We ran r²SCAN on trirutile Cr₂TeO₆ and found that its heat of formation is -1.89 eV/atom. When ordered ZnTe₀.₂Se₀.₈ (I4̄) is calculated with r²SCAN, the heat of formation is -0.78 eV/atom. When AlTe (P-6m2) is calculated with r²SCAN, the heat of formation is -0.47 eV/atom. We ran GGA-PBEsol on SrAg₂Bi₂ (P4/nmm) and found that its heat of formation is -0.35 eV/atom.